Calculated properties

DFT (LDA) run on InGa2As2Sb (Imm2), (100) surface, 6.3 Å film finished: electron affinity (EA) = 4.66 eV
HSE06@PBE run on ordered Ge0.8Si0.2 (C2/m), (100) surface plane, film thickness: 17.2 Å, termination: H finished: electron affinity (EA) = 3.44 eV